Computed values

Within HISS, an H interstitial near the Al2O3/In0.5Ga0.5As(110) interface (0.3 Å into the amorphous Al2O3 from interface 2, the lower (110) face of In0.5Ga0.5As against Al2O3, bonded to 1 As at charge +1, bonded to 1 Al + 1 Ga at charge -1) (remark: one site in one model; includes a wider rearrangement of the stack; the same calculation in HSE06 missed its lab check) is found to have a Fermi level position above the In0.5Ga0.5As VBM where the stable charge state changes between +1 and -1 of 0.74 eV.